First-principles data

ordered Zn0.5Hg0.5Se0.5S0.25Te0.25 in Pm was studied in PET-OMat-S (machine-learned potential), where its GH equals 17.57 GPa, its polycrystalline Young's modulus (Hill) equals 46.80 GPa, its Γ-point frequency of the computational cell's topmost phonon branch equals 233.8 cm⁻¹, its ΔE_mix vs. Pm Hg4Se2STe and Pm Zn4Se2STe equals 9.493 meV atom⁻¹, its Poisson's ratio (Hill) equals 0.332 and its longitudinal sound velocity vl (polycrystalline) equals 3.298 km/s.